HSE06 on r²SCAN+rVV10 geometries predicts that charge-compensated Al/Y co-doped polar orthorhombic Hf0.5Zr0.5O2 (Pca2_1) with Al on 6.25% and Y on 6.25% of cation sites and vacancies on 3.12% of O sites (zero stress, one Hf14Zr14Al2Y2O62 special quasirandom structure (SQS)) (remark: not checked against measurements) has a calculated bandgap (counting any defect levels) of 5.11 eV.

DFT (r2SCAN) predicts that a Ga atom (bonded to 4 O at 1.81 to 1.90 Å) in amorphous 1:1:2 indium-gallium-zinc oxide (pristine, quenched model 3) (remark: such values missed their lab check; a learned potential made the glass) has a ⁷¹Ga C_Q of 30.5 MHz and an asymmetry parameter η of the electric field gradient tensor of 0.54.